Computed values

ordered In0.5Sc0.5N (Pmc21), constrained to the InGaN2 lattice by GGA-PBEsol => hole eff. mass (directional harmonic avg.) 1.461 m0, VRH shear modulus G 30.75 GPa, E_Hill 88.09 GPa, polycrystalline Poisson's ratio ν (Hill average) 0.432, polycrystalline longitudinal elastic wave velocity vl 6.629 km/s
SnGeSi4N8 (I-4) by r²SCAN => hole eff. mass (directional harmonic avg.) 1.495 m0, VRH shear modulus G 123.8 GPa, E_Hill 316.1 GPa, c11 355.4 GPa, c12 183.4 GPa
MgSe5Sn4 (I4/m) by r²SCAN => hole eff. mass (directional harmonic avg.) 0.171 m0, VRH shear modulus G 19.81 GPa, E_Hill 51.70 GPa, c11 99.42 GPa, c12 19.25 GPa
Au3S3TaTe (R3m) by r²SCAN => hole eff. mass (directional harmonic avg.) 0.492 m0, VRH shear modulus G 17.94 GPa, E_Hill 46.00 GPa, c11 62.59 GPa, c12 22.61 GPa
KCdBiBr6 (P312) by GGA-PBEsol (remark: doubtful: two programs disagree under PBEsol) => hole eff. mass (directional harmonic avg.) 4.572 m0
α-O (C2/m), at 4.5 GPa by rVV10 (remark: doubtful) => hole eff. mass (directional harmonic avg.) 3.088 m0
K4Li2AlGaP4 (I222), at 8 GPa by r²SCAN => hole eff. mass (directional harmonic avg.) 0.867 m0
BaClF (P4/nmm) by TPSS => hole eff. mass (directional harmonic avg.) 1.562 m0
NaO8S2Sc (C2/m) by PBEsol+U (remark: doubtful) => hole eff. mass (directional harmonic avg.) 3.140 m0
LaAlSe3 (R-3c) by MS1 => hole eff. mass (directional harmonic avg.) 0.355 m0
ordered Ga0.8Al0.2P (R3m), biaxially strained by +2.4% in the (0001) plane, cell otherwise fixed by r²SCAN => hole eff. mass (directional harmonic avg.) 0.257 m0
Cd3Hg2Te6Zn (Cm) by r²SCAN => hole eff. mass (directional harmonic avg.) 0.130 m0